We ran r2SCAN, of the electrons alone, at long wavelengths on monoclinic Ti2O3S (space group No. 5) and found that its refractive index is 2.669 and its birefringence is 0.666.